First-principles data

r2SCAN+rVV10 run on monoclinic Bi₄O₅S [Cc] finished: cell volume per atom = 17 Å³/atom
r2SCAN meta-GGA run on Cs3Ag3Bi2 [R-3m] finished: magnetic moment = 0.0 μ_B/atom
HSE06 hybrid DFT run on cubic FrAcPo₂ [Fm3̄m] finished: calculated bandgap = 1.2 eV
r2SCAN meta-GGA run on rhombohedral MnTiO₃ [R3c] finished: maximal altermagnetic spin-splitting energy = 0.07 eV, average altermagnetic spin splitting = 0.015 eV, stabilization energy of the best altermagnetic state over the best non-altermagnetic state = 4.7 meV per magnetic atom
r2SCAN meta-GGA run on cubic ScW₇ [Im3̄m] finished: cell volume per atom = 16 Å³/atom
r2SCAN meta-GGA run on MnFeN [Pmn21] finished: cell volume per atom = 10 Å³/atom
r2SCAN meta-GGA run on monoclinic Ba₂NiAs₂ [C2/c] finished: ΔEf = -1.0 eV per atom
r2SCAN+U run on triclinic Co₃MnF₁₂ [P1̄] finished: magnetic moment = 0.4 μ_B/atom
r2SCAN+rVV10 run on rhombohedral Y₂GeTe₄ [R3̄m] finished: ΔEf = -1.1 eV per atom
r2SCAN meta-GGA run on orthorhombic LiCa₅CoPd₃N₂ [Pmm2] finished: magnetic moment = 0.0 μ_B/atom
r2SCAN meta-GGA run on tetragonal Mn3Ge [I4/mmm] finished: ΔEf = -0.2 eV per atom
r2SCAN+U run on Ti2NbO5 [P4/mmm] (remark: the magnetic order is undecided) finished: magnetic moment = 0.1 μ_B/atom
r2SCAN+rVV10 run on monoclinic Ge₂TeS₆ [Cc] finished: theoretical density = 3.37 g cm⁻³, energy above the convex hull of competing phases = 37 meV atom⁻¹, cohesive energy (E_coh) = 3.46 eV per atom
r2SCANh run on orthorhombic Na₂MgS₂ [Ibam] finished: cell volume per atom = 22 Å³/atom
r2SCAN+rVV10 run on orthorhombic V₃Te₂Se [Pmmn] finished: highest magnetic moment on any atom = 2.50 μ_B, magnetization = 0.00 T, lowest energy among non-FM spin configurations, referenced to FM = -197 meV per magnetic atom
r2SCAN meta-GGA run on hexagonal TiTa₂Nb₂S₈ [P6̄m2] finished: highest magnetic moment on any atom = 0.55 μ_B, magnetization = 0.01 T, magnitude of the spin polarisation P at the Fermi energy = 49 %
r2SCAN+rVV10 run on orthorhombic NaLaAu₂As₂ [Pnnm] finished: cell volume per atom = 23 Å³/atom
r2SCAN meta-GGA run on Li2Fe3N3 [Cm] finished: cell volume per atom = 10 Å³/atom
r2SCAN meta-GGA run on MoMn2B4 [Immm], (121) surface finished: work function = 4.8 eV
r2SCAN+rVV10 run on monoclinic MnTiTe₂ [P2₁/c] finished: ΔEf = -0.6 eV per atom
r2SCAN+U run on Li3MnNb3O7 [P3m1] finished: K0 = 157 GPa
r2SCAN meta-GGA run on rhombohedral Zr₆Ta₂NbC₂N₇ [R3m] finished: shear modulus of elasticity = 179 GPa, modulus of elasticity in tension = 443 GPa
r2SCAN meta-GGA run on CuGa3Cr8Se16 [P-4m2] finished: cell volume per atom = 21 Å³/atom
r2SCAN meta-GGA run on trigonal Al₄SiC₂ [P3m1] finished: theoretical density = 2.83 g cm⁻³, energy above the convex hull of competing phases = 91 meV atom⁻¹, cohesive energy (E_coh) = 4.96 eV per atom, electronic DOS g(EF) = 0.18 per eV per atom